r2SCAN+rVV10 predicts that a freestanding (112)-oriented tetragonal HfO2 (P42/nmc) thin film with a thickness of 16 cation layers (indexed on a 3.6 × 3.6 × 5.2 Å cell, bare, held to its symmetry) (remark: not checked against measurements; keeps its phase only while its symmetry is held) has a vertical distance from cation layer 1 to cation layer 2, counted from the surface and averaged over the upper and lower faces of 1.361 Å, a vertical distance from cation layer 2 to cation layer 3, counted from the surface and averaged over the upper and lower faces of 2.083 Å, a vertical distance from cation layer 3 to cation layer 4, counted from the surface and averaged over the upper and lower faces of 1.683 Å, a vertical distance from cation layer 4 to cation layer 5, counted from the surface and averaged over the upper and lower faces of 1.846 Å, a vertical distance from cation layer 5 to cation layer 6, counted from the surface and averaged over the upper and lower faces of 1.791 Å and a vertical distance from cation layer 6 to cation layer 7, counted from the surface and averaged over the upper and lower faces of 1.805 Å.

r2SCAN+rVV10 gives a free-standing (110) film of 6 cation layers cut from tetragonal (P42/nmc) Hf0.5Zr0.5O2 (indexed on a 3.6 × 3.6 × 5.2 Å cell, Hf and Zr in alternate planes, with 2 HCl taken up on each face per 26 Å² cell) (remark: not checked against measurements; it may have no barrier to the lower form; only metastable) a vertical distance from cation layer 1 to cation layer 2, counted from the surface and averaged over the upper and lower faces of 2.508 Å, a vertical distance from cation layer 2 to cation layer 3, counted from the surface and averaged over the upper and lower faces of 2.558 Å and a vertical distance from cation layer 3 to cation layer 4, counted from the surface and averaged over the upper and lower faces of 2.536 Å.

r2SCAN+rVV10 gives an unsupported 5-cation-layer ZrO2 (-111) slab cleaved from the monoclinic P21/c phase (with 4 × (O replaced by 2 F) on each face per 44 Å² cell) (remark: not checked against measurements) a vertical distance from cation layer 1 to cation layer 2, counted from the surface and averaged over the upper and lower faces of 3.326 Å and a vertical distance from cation layer 2 to cation layer 3, counted from the surface and averaged over the upper and lower faces of 3.162 Å.

r2SCAN+rVV10 gives a freestanding anatase (I41/amd) TiO2 (001) slab with 6 cation layers (2×2 cell, with 3 NH3 taken up on each face per 57 Å² cell) (remark: not checked against measurements; sensitive to the arrangement of H) an interlayer spacing between cation layers 1 and 2 (numbered from the surface with the higher vacuum level) of 2.386 Å, an interlayer spacing between cation layers 2 and 3 (numbered from the surface with the higher vacuum level) of 2.380 Å, an interlayer spacing between cation layers 3 and 4 (numbered from the surface with the higher vacuum level) of 2.384 Å, an interlayer spacing between cation layers 4 and 5 (numbered from the surface with the higher vacuum level) of 2.385 Å and an interlayer spacing between cation layers 5 and 6 (numbered from the surface with the higher vacuum level) of 2.365 Å.